First-principles data

Q: What does HSE06 give for BaMn₄Se₈ (space group R-3m)?
A: The calculated band gap in one spin channel is 2.06 eV.

Task: estimate the HSE06 result for Rb6GeF12 (space group R-3).
Answer: calculated band gap in one spin channel 8.22 eV

Q: What does HSE06 give for CuMg14VO16 (space group Pmmm)?
A: The calculated band gap in one spin channel is 4.22 eV.

Task: estimate the HSE06 result for Ca₂RuO₄ (space group I4/mmm).
Answer: calculated band gap in one spin channel 1.87 eV

Task: estimate the HSE06 result for NaCu₃MnSe₄ (space group P-43m).
Answer: calculated band gap in one spin channel 3.01 eV

Task: estimate the HSE06 result for Cs₃LiPu₂Cl₉ (space group P-3m1).
Answer: calculated band gap in one spin channel 6.64 eV

Q: What does HSE06 give for Pa₂ClF₈ (space group C2/m)?
A: The calculated band gap in one spin channel is 5.18 eV.

Q: What does HSE06 give for Ba₄MgSn₃O₁₂ (space group Im-3m)?
A: The calculated band gap in one spin channel is 4.44 eV.

Q: What does HSE06 give for Ag₃MoBr₆Cl₂ (space group C2/m)?
A: The calculated band gap in one spin channel is 1.63 eV.

Task: estimate the HSE06 result for Cs₂ScTe₃O₁₂ (space group R-3m).
Answer: calculated band gap in one spin channel 3.79 eV

Task: estimate the HSE06 result for FeCoAs (space group F-43m).
Answer: calculated band gap in one spin channel 1.90 eV

Q: What does HSE06 give for Eu₄AsSe₃ (space group I4/mmm)?
A: The calculated band gap in one spin channel is 1.77 eV.